[r²SCAN] CaMg8Al4 (space group I4/mmm): formation enthalpy = -0.07 eV/atom